BaF₈Sn₂Zn (P-1) was studied in r2SCAN+rVV10, where its C24 equals 3.1 GPa, its C25 equals 3.8 GPa, its C26 equals 0.7 GPa, its C34 equals -3.6 GPa, its C35 equals 9.5 GPa and its C36 equals -5.0 GPa.
Ni₂PdRh (P4/mmm) was studied in r2SCAN, where its shear modulus equals 94.3 GPa, its modulus of elasticity in tension equals 246 GPa, its Poisson's ratio equals 0.31, its mass density equals 10.7 g cm⁻³, its bulk modulus under hydrostatic loading equals 212 GPa and its universal elastic anisotropy index equals 0.62.
Cu₆NiPt₅ (Immm) was studied in r2SCAN, where its magnetic moment on the nickel atom equals 0.87 μ_B.
Within r2SCAN with spin–orbit coupling, Mg₂S₄Si (I-42m) is found to have a valence-band spin splitting of 9 meV and a magnitude of the conduction-band spin splitting of 0.00 meV.
La₄Mg (I4/mmm) was studied in r2SCAN, where its bandwidth of hyperbolic dispersion equals 0.00 eV and its mean imaginary part of the interband dielectric function from 800 to 2500 nm equals 45.
Within r2SCAN, LaSnZr (P4/nmm) is found to have an absorption cross section per unit volume of a small sphere in water from 400 to 700 nm of 15 μm²/μm³ and an absorption cross section per unit volume of a small sphere in water from 700 to 1350 nm of 5.0 μm²/μm³.
Within r2SCAN+rVV10, IrS₄Sn (P2/m) is found to have a shear modulus of 22.8 GPa, a modulus of elasticity in tension of 60.0 GPa, a Poisson's ratio of 0.32, a mass density of 5.97 g cm⁻³, a bulk modulus under hydrostatic loading of 45.8 GPa and a universal elastic anisotropy index of 7.7.
Within HSE06, K2CeHgS4 (P2/m) is found to have a calculated direct gap Eg^dir of 1.62 eV, a calculated band-gap energy (incl. SOC) of 1.24 eV and a calculated direct band gap with SOC of 1.47 eV.